Simulation summary

DD-PBE0 on HSE06 geometries run on monoclinic HfO2 (P21/c), Nb on Hf's site next to Sn on Hf's site, charge 0, spin 1/2, about C1 symmetry, nucleus: Hf with 7 O at 2.05 to 2.25 Å, 3.4 Å from the atom with the most spin finished: integrated spin magnetization in the atom's Voronoi volume = 0.007 electrons
PBEsol on HSE06 geometries run on 4H-silicon carbide (No. 186), magnesium incorporated on the silicon sublattice next to vanadium incorporated on the silicon sublattice, 4H polytype, charge +1, spin 1, on the hexagonal site of Si and the quasi-cubic site of Si, about Cs symmetry, nucleus: Si with 4 C at 1.86 to 1.89 Å, 1.86 Å from the atom with the most spin, mean of 2 alike finished: integrated spin magnetization in the atom's Voronoi volume = 0.011 electrons